First-principles data

At the PBEsol level, hcp Cd (space group P6₃/mmc, No. 194) (external pressure of 1.5 GPa) (remark: doubtful) shows a mean carrier speed at the Fermi energy of 12.08 10⁵ m/s.
At the PBEsol level, B19 VPt (space group Pmma, No. 51) (uniaxial strain ε = +3.6% along [100]) shows a mean carrier speed at the Fermi energy of 3.039 10⁵ m/s, an elastic strain energy of 20.50 meV per atom and an axial stress under uniaxial loading (tensile positive) of 12.81 GPa.